First-principles data

1. Y2Au3GaAl4 (space group P-4m2, no. 115): r²SCAN width of hyperbolic range 0.00 eV, mean interband ε2 from 800 to 2500 nm 27
2. CaGa2Al4 (space group Cmmm, no. 65): r²SCAN width of hyperbolic range 0.00 eV, mean interband ε2 from 800 to 2500 nm 37
3. Pd5CuAu6 (space group Immm, no. 71): r²SCAN width of hyperbolic range 0.00 eV, mean interband ε2 from 800 to 2500 nm 26
4. C16 Zr2Fe: r²SCAN width of hyperbolic range 0.00 eV, mean interband ε2 from 800 to 2500 nm 57
5. MoNi6Sb (space group Pmm2, no. 25): r²SCAN width of hyperbolic range 0.00 eV, mean interband ε2 from 800 to 2500 nm 48
6. Ba2AgAu2 (space group P4/mbm, no. 127): r²SCAN width of hyperbolic range 0.00 eV, mean interband ε2 from 800 to 2500 nm 24
7. Mg7Rh2Sn2 (space group Immm, no. 71): r²SCAN width of hyperbolic range 0.00 eV, mean interband ε2 from 800 to 2500 nm 31
8. LaCu3Si (space group Cmcm): r²SCAN width of hyperbolic range 0.00 eV, mean interband ε2 from 800 to 2500 nm 41
9. Sr2Ag3Ga5 (space group P-4m2, no. 115): r²SCAN width of hyperbolic range 0.00 eV, mean interband ε2 from 800 to 2500 nm 33
10. Mg3RhAg2In3 (space group P-62m, no. 189): r²SCAN width of hyperbolic range 0.00 eV, mean interband ε2 from 800 to 2500 nm 42
11. BaSr2Au2 (space group P21/m, no. 11): r²SCAN width of hyperbolic range 0.00 eV, mean interband ε2 from 800 to 2500 nm 28
12. WCo8 (space group I4/mmm): r²SCAN width of hyperbolic range 0.00 eV, mean interband ε2 from 800 to 2500 nm 49
13. LaCuPO (space group P4/nmm, no. 129): r²SCAN width of hyperbolic range 1.08 eV, mean interband ε2 from 800 to 2500 nm 1.6
14. Y3Ni2Ga7 (space group Cmmm, no. 65): r²SCAN width of hyperbolic range 0.00 eV, mean interband ε2 from 800 to 2500 nm 40
15. CaMg8Ag4 (space group I4/mmm, no. 139): r²SCAN width of hyperbolic range 0.00 eV, mean interband ε2 from 800 to 2500 nm 46
16. Ba3Sc2O7 (space group I4/mmm, no. 139): r²SCAN width of hyperbolic range 0.00 eV, mean interband ε2 from 800 to 2500 nm 4.7